{"formula": "tetragonal ordered LaAs0.8Sb0.2", "sg": "I4/mmm", "case": "+1.5% biaxial strain in the (001) plane", "xc": "r2SCAN", "relative change in the (001) interplanar spacing [%]": -0.457}
{"formula": "Sr2RhCoSi2", "sg": "P-4m2", "case": "+2.4% biaxial strain in the (001) plane", "xc": "r2SCAN", "relative change in the (001) interplanar spacing [%]": -2.692}
{"formula": "tetragonal LaO2TeY", "sg": "I4mm", "case": "-1.6% biaxial strain in the (001) plane", "xc": "HSE06", "relative change in the (001) interplanar spacing [%]": 1.058}
{"formula": "RuRh8", "sg": "I4/mmm", "case": "+1% biaxial strain in the (001) plane", "xc": "r2SCAN", "relative change in the (001) interplanar spacing [%]": -0.857}
{"formula": "Ru4CoPtAl6", "sg": "P4/mmm", "case": "-1% biaxial strain in the (001) plane", "xc": "r2SCAN", "relative change in the (001) interplanar spacing [%]": 0.828}
{"formula": "Ta2Ir5RuGe4", "sg": "I4/mmm", "case": "+0.8% biaxial strain in the (001) plane", "xc": "r2SCAN", "relative change in the (001) interplanar spacing [%]": -0.685}
{"formula": "PrMo2Si2C", "sg": "P4/mmm", "case": "-2.25% biaxial strain in the (001) plane", "xc": "r2SCAN", "relative change in the (001) interplanar spacing [%]": 1.400}
{"formula": "tetragonal Co11NiRu2Zn2", "sg": "I4/mmm", "case": "-1% biaxial strain in the (001) plane", "xc": "PBEsol", "relative change in the (001) interplanar spacing [%]": 1.226}
{"formula": "tetragonal NiTiZn5", "sg": "P4/mmm", "case": "+2.4% biaxial strain in the (001) plane", "xc": "r2SCAN", "relative change in the (001) interplanar spacing [%]": -3.354}
{"formula": "FePt2Zn", "sg": "P4/mmm", "case": "-1.2% biaxial strain in the (001) plane", "xc": "PBEsol", "relative change in the (001) interplanar spacing [%]": 1.535}
{"formula": "tetragonal F5In2Pd", "sg": "P4/mmm", "case": "-1% biaxial strain in the (001) plane", "xc": "r2SCAN", "relative change in the (001) interplanar spacing [%]": 0.302}
{"formula": "β-PbO2", "sg": "P42/mnm", "case": "+1% biaxial strain in the (001) plane", "xc": "r2SCAN", "relative change in the (001) interplanar spacing [%]": -0.849}
{"formula": "Fe4CoPd2Ni", "sg": "I4/mmm", "case": "-1.2% biaxial strain in the (001) plane", "xc": "PBEsol", "relative change in the (001) interplanar spacing [%]": 1.393}
{"formula": "tetragonal O5Pr2S2Zr2", "sg": "I4/mmm", "case": "-1.5% biaxial strain in the (001) plane", "xc": "PBEsol", "relative change in the (001) interplanar spacing [%]": 1.442}
{"formula": "tetragonal ordered Hf0.5Ti2.5Sn2", "sg": "P4/m", "case": "+0.75% biaxial strain in the (001) plane", "xc": "r2SCAN", "relative change in the (001) interplanar spacing [%]": -0.788}
{"formula": "MoCo4Al5", "sg": "P4/mmm", "case": "+2.4% biaxial strain in the (001) plane", "xc": "r2SCAN", "relative change in the (001) interplanar spacing [%]": -1.979}
{"formula": "tetragonal CoNiSn2Sr", "sg": "P4/nmm", "case": "+1% biaxial strain in the (001) plane", "xc": "r2SCAN", "relative change in the (001) interplanar spacing [%]": -1.276}
{"formula": "tetragonal MoPd9Ta2", "sg": "P4/mmm", "case": "+1.2% biaxial strain in the (001) plane", "xc": "PBEsol", "relative change in the (001) interplanar spacing [%]": -1.408}
{"formula": "orthorhombic Au3Pd4V", "sg": "Fmmm", "case": "-2% biaxial strain in the (001) plane", "xc": "r2SCAN", "remark": "doubtful: the cells may be in different spin or electronic states, so their differences needn't come from the stated change", "relative change in the (001) interplanar spacing [%]": 3.048}
{"formula": "tetragonal CrPt6V", "sg": "P4/mmm", "case": "+1.5% biaxial strain in the (001) plane", "xc": "r2SCAN", "relative change in the (001) interplanar spacing [%]": -1.628}
{"formula": "tetragonal B5CSm", "sg": "P4mm", "case": "+0.5% biaxial strain in the (001) plane", "xc": "PBEsol", "relative change in the (001) interplanar spacing [%]": -0.070}
{"formula": "tetragonal ordered BaMg0.75Zn0.25", "sg": "P4/mmm", "case": "+1.2% biaxial strain in the (001) plane", "xc": "r2SCAN", "relative change in the (001) interplanar spacing [%]": -1.428}
{"formula": "tetragonal FeGa4Sc2Sn2", "sg": "I4/mmm", "case": "-0.75% biaxial strain in the (001) plane", "xc": "r2SCAN", "relative change in the (001) interplanar spacing [%]": 0.466}
{"formula": "tetragonal Cu2GeMnS4", "sg": "I-42m", "case": "-1% biaxial strain in the (001) plane", "xc": "r2SCAN", "relative change in the (001) interplanar spacing [%]": 1.293}